Simulation summary

The reaction Si-O + H2 → Si-H + H-O of one molecule with one Si-O bond in borosilicate glass with a 4:15 molar ratio of boron to silicon (model composition Si₃₀B₈O₇₂) (one typical bond, r = 1.62 Å, θ(Si–O–Si) = 136°, nearest neighbors of attacked Si: 4 O, of leaving O: 2 Si) was studied in rev-vdW-DF2 on r2SCAN+rVV10 geometries (remark: barely checked against measurements; the glass is a bond-switching model; probably about 0.2 eV too low, to judge by coupled cluster on molecules), where its transition-state energy (relative to the free gas and the empty glass) equals 2.63 eV and its activation barrier (from the molecule's lowest state beside the bond) equals 2.48 eV.

the reaction HF* → F* + H* on Al/Cu-terminated η2-CuAl(001) (axes b < c < a) was studied in harmonic transition-state theory on rev-vdW-DF2 (remark: this method missed its lab check on barriers), where its log10 of the forward rate constant in s⁻¹ (200 °C) equals 13.0, its log10 of the forward rate constant in s⁻¹ (300 °C) equals 13.1, its log10 of the forward rate constant in s⁻¹ (400 °C) equals 13.1, its log10 of the backward rate constant in s⁻¹ (300 °C, per site at unit coverages) equals -2.2 and its log10 of the reaction probability per collision from the gas (300 °C) equals 0.0.

Si/Ti-terminated C54-TiSi₂(131) with one Ti atom at 4.6 Å depth replaced by Ir (a < b < c setting) was studied in BEEF-vdW on rescaled rev-vdW-DF2 geometries (remark: the same calculation in rev-vdW-DF2 missed its lab check on pure metals), where its substitution energy (Ir taken from solid Ir, Ti returned to solid Ti) equals 0.43 eV.

the gas-phase dissociation Fe(C6H6)(C4H6) → Fe(C6H6) + 1,3-C4H6 (ligand: butadiene) was studied in r2SCAN-D4//ωB97X-D3(BJ) (remark: not checked against measurements; the double hybrid and the other functionals disagree), where its bond dissociation energy at 0 K equals 2.73 eV.

An O atom (bonded to 1 Si at 1.64 Å, 1 Hf at 2.21 Å and 1 Zr at 2.21 Å; 4.5 Å from the defect's centre; 0.9 Å into the amorphous Hf0.5Zr0.5O2 from the interface) at an O vacancy (charge 0; 3.1 Å into the amorphous SiO2 from the interface) in a stack of amorphous Hf₀.₅Zr₀.₅O₂ film on amorphous SiO₂ was studied in PBEsol ΔSCF on HSE06 geometries (remark: atoms' shifts narrowly missed their lab check; one small model of the interface), where its core-level O 1s binding-energy shift (relative to the same atom without the defect) equals -0.02 eV, its initial-state part of the O 1s shift (relative to the same atom without the defect) equals 0.01 eV and its final-state (screening) part of the O 1s shift (relative to the same atom without the defect) equals -0.03 eV.

CH₃CH(CH₃)OH* dissociation to CH₃C(CH₃)OH* + H* on C₂H₅/Ru(0001) with 4.9 C₂H₅ species/nm² (A = 1.02 nm²) was studied in harmonic transition-state theory on RPBE//rev-vdW-DF2 (remark: the layer has a lower arrangement that the search missed; the search may have missed a lower arrangement of the layer; may be too fast, as any rise to the separated fragments isn't counted; the reactant is unbound in this method, so this means little), where its log10 of the forward rate constant in s⁻¹ (200 °C) equals -4.7, its log10 of the forward rate constant in s⁻¹ (300 °C) equals -1.7 and its log10 of the forward rate constant in s⁻¹ (400 °C) equals 0.4.

An N atom (in NH2; bonded to 2 H, and to 2 W of the surface) of the adsorbed product of the step NH3 → NH2* + H* (NH3 dissociates at a bond to H) on (110) surface of tungsten with a 2×1 superstructure of oxygen in threefold hollows at half-monolayer coverage (surface coverage 0.88 nm⁻²) was studied in RPBE ΔSCF on r2SCAN+rVV10 geometries (remark: not checked against measurements; the product may have lower forms), where its core-level N 1s binding-energy shift (relative to N bonded to 3 H in gaseous NH3, after adding the adsorbate-free surface's work function) equals -2.41 eV.

Within LC-ωPBE-D3(BJ)/SMD//B3LYP-D4, H₃O⁺-mediated Ge–Si bond hydrolysis in GeH(SiH₃)(OH)–SiH₃ (SiGe cluster model) in aqueous solution (3 additional explicit water molecules, 1 M etchant, direct pathway without adduct formation) (remark: this method missed its lab check; a structure keeps a stray imaginary mode; probably too high, as the hydronium must stay beside the bond; ωB97M-V's barriers for Ge and SiGe are far above those from measured etch rates) is found to have a Gibbs energy barrier at 25 °C (largest rise from the reactants or any minimum reached first) of 194.6 kJ/mol and a log10 of the Eyring rate per bond in s⁻¹ (25 °C, 1 mol/L of etchant) of -21.3.

The band of the Si-O stretch of OH bonded to Si (mixed with the bend of OH bonded to Si; one mode per cell) at the reacting site after the step O-Hf(OMe)3* → O-HfH(OMe)2* + H2C=O (earlier: Hf(OMe)4 monomer binds at O-H and loses OMe as MeOH) on Q³ α-cristobalite SiO₂(101) surface (4.9 SiOH nm⁻²) (simulation cell of 1.6 nm²) was studied in DFT (PBEsol) (remark: another conformer than in r2SCAN+rVV10; the product may have lower forms), where its mean length of the stretching bonds equals 1.617 Å.

Within r2SCAN meta-GGA, an interstitial Ge atom in organosilicate glass (SiCOH) with 25% CH₂ bridges (charge state +2, ground-state site in each structural model, averaged over models) (remark: the glass is a bond-switching model) is found to have a Bader charge of Ge of 1.43 e and a net spin moment of 0.0 μB.

Within HSE06 ΔSCF on r2SCAN geometries, a Ga atom (neighbours O at 1.78, 1.82 and 1.88 Å; H at 1.67 Å; nearest metal Ga at 2.93 Å; 1.67 Å from the defect) at an O vacancy holding one H (charge +1; as H on metal; the missing O was bonded to 2 Ga; nearest metals Ga at 1.8 Å, Ga at 2.0 Å, Ga at 2.7 Å, In at 3.3 Å and In at 3.6 Å) in In-Ga-O in the amorphous phase (In:Ga at. ratio 1:2) (remark: not checked against measurements; a learned potential made the glass; without the cell's charged background, about 0.2 eV higher per unit of positive charge) is found to have a core-level Ga 2p binding-energy shift (relative to its element's mean in the defect-free film) of 0.50 eV.

Within DD-PBE0 + transition-state theory with r2SCAN prefactors, interstitial H in amorphous In-Ga-Zn oxide (In:Ga:Zn = 2:2:1) (168-atom sample no. 6) (remark: a learned potential made the glass; the activation energy is too high, to judge by measurements; corrected for the glass's own relaxation) is found to have an activation energy of the defect's diffusivity (charge +1, 100 to 400 °C) of 1.11 eV and a log10 of the diffusivity's Arrhenius prefactor in cm²/s (charge +1, 100 to 400 °C) of -1.7.

the Ni-doped Σ13 (431)[1̄11] symmetric tilt grain boundary of bcc Mo (on Mo sites, solute coverage 3.95 atoms/nm²) was studied in r2SCAN meta-GGA, where its shortest Ni-Mo distance equals 2.37 Å, its shortest Ni-Ni distance equals 2.73 Å, its Bader charge of the Ni solute equals -0.63 e and its expansion normal to the boundary, relative to the clean one equals -0.23 Å.

Within r2SCAN meta-GGA, the O–Al complex (OC–AlSi) in 4H-CSi (P6₃mc, hexagonal) (4H polytype, charge -1, on the Si site with 4 C at 1.88 to 1.89 Å and the C site with 4 Si at 1.88 to 1.90 Å, atom: Si with 1 O at 1.75 Å and 3 C at 1.86 to 1.89 Å, 1.8 Å from the defect) is found to have a Bader charge of Si (ground state) of 2.79 e and a change in the Bader charge of Si (from the perfect crystal) of 0.05 e.

Within r2SCAN meta-GGA, the (103)[010] symmetric tilt grain boundary in C11b MoSi2 (uniaxial strain normal to the GB at 0 K (transverse lattice clamped), 36-site supercell, 3.2 Å minimum lateral extent, 12 Å between boundaries, 450 eV cutoff, strain measured from the clean bicrystal) (remark: not fully relaxed) is found to have a radius of the largest void, to the nearest nucleus (at 15% strain) of 2.5 Å and a largest lateral slip between neighbouring atoms (at 15% strain) of 1.0 Å.

Within binary-encounter-Bethe (BEB) theory on G0W0 levels//ωB97X-D3(BJ), gaseous GaCl2(OSiMe3) (name: dichloro(trimethylsiloxo)gallium) (remark: this method missed its lab check) is found to have a peak total electron-impact ionization cross section of 23.2 Å².

Within r2SCAN meta-GGA, Se replacing O (SeO) in B-Nb₂O₅ (C2/c, monoclinic) (8f site, 2-fold Nb coordination, ⟨d⟩ = 1.94 Å) is found to have a distance from the Se atom to its nearest neighbour, O (charge +2) of 1.83 Å, a displacement of the Se atom from the lattice site (charge +2) of 0.69 Å, a distance from the Se atom to its nearest neighbour, Nb (charge 0) of 2.29 Å and a displacement of the Se atom from the lattice site (charge 0) of 0.49 Å.

MgZnO2 (Pmc21) with F on 3.12% of the O sites (1.3×10²¹ cm⁻³) (ordered alloy, periodic array of neutral dopants, site beside 2 Mg and 2 Zn, at the undoped r2SCAN lattice, site symmetry m, no spin-orbit coupling) was studied in HSE06 on r2SCAN geometries (remark: not checked against measurements; another form is close in energy, and other methods may prefer it), where its band velocity relative to the undoped band's (corrected for the array's band folding, at the Fermi surface) equals 1.01, its spectral weight kept by the unfolded band (at the Fermi surface) equals 97 %, its share of the band on F (at the Fermi surface) equals 1.5 % and its share of the band on the replaced atom before doping (at the Fermi surface) equals 2.0 %.

the reaction SiHOC(CH3)(CHC(CH3)(O))* → acac* + SiH* on Co/Si-terminated CoSi2(110) (acac: acetylacetonate) was studied in optB88-vdW//rev-vdW-DF2 (remark: the same calculation in rev-vdW-DF2 missed its lab check; the surface itself rearranges; only an estimate, as no saddle converged), where its activation barrier from the adsorbed reactant equals 0.31 eV.

the elementary step N₂H₄* + * → NH₂NH* + H* on Pt(111) was studied in harmonic transition-state theory on rev-vdW-DF2 (remark: this method missed its lab check on barriers), where its log10 of the forward rate constant in s⁻¹ (200 °C) equals 5.1, its log10 of the forward rate constant in s⁻¹ (300 °C) equals 6.2, its log10 of the forward rate constant in s⁻¹ (400 °C) equals 7.0, its log10 of the backward rate constant in s⁻¹ (300 °C, per site at unit coverages) equals 6.1 and its log10 of the reaction probability per collision from the gas (300 °C) equals 0.0.

Within r2SCAN meta-GGA, a Ga atom (neighbours O at 1.86, 1.88 and 1.89 Å; H at 1.56 Å; nearest metal Ga at 3.03 Å; 1.56 Å from the defect) at an O vacancy holding one H (charge -1; as H on metal; the missing O was bonded to 2 Ga and 1 Zn; nearest metals Ga at 1.7 Å, Ga at 2.0 Å, Zn at 2.2 Å, Ga at 3.6 Å and Ga at 3.6 Å) in amorphous Ga-Zn oxide (Ga:Zn = 1:1) (remark: not checked against measurements; a learned potential made the glass; metals trap two of the electrons; without the cell's charged background, about 0.2 eV higher per unit of positive charge; with the core hole its sign may differ) is found to have an initial-state Ga 1s binding-energy shift (relative to its element's mean in the defect-free film) of 0.11 eV and an initial-state Ga 1s binding-energy shift (relative to the same atom without the defect) of -0.31 eV.

Within RPBE, an isolated Cr adatom at a close-packed step edge of Ir(100) (remark: the same calculation in r2SCAN+rVV10 missed its lab check on metal adatoms) is found to have an adsorption energy at the step's foot, from the free atom (negative if bound) of -4.113 eV.

Co replacing Y (CoY) in cubic O₃Y₂ (Ia3̄, cubic) (charge -2, spin 1, on the Y site with 6 O at a mean 2.28 Å, about C1 symmetry, nucleus: Co with 3 O at 2.01 to 2.09 Å, part of the defect and with the most spin) was studied in HSE06 hybrid DFT (remark: transition-metal guests' couplings missed their lab check; the orbital term is left out, and may be large), where its principal ⁵⁹Co hyperfine value (smallest in size) equals -282 MHz, its principal ⁵⁹Co hyperfine value (middle in size) equals -301 MHz, its principal ⁵⁹Co hyperfine value (largest in size) equals -469 MHz and its core-polarization part of the isotropic ⁵⁹Co hyperfine coupling equals -282 MHz.

Within r2SCAN+rVV10, Hf₀.₅Zr₀.₅O₂ (Pca2₁) doped with Sn at 6.25% of the cation sublattice (on a (001) polar-phase template at 0% epitaxial strain, in its own energetically favored orientation, one Hf₁₅Zr₁₅Sn₂O₆₄ quasirandom configuration) (remark: not checked against measurements) is found to have a calculated band gap (counting any defect levels) of 4.31 eV.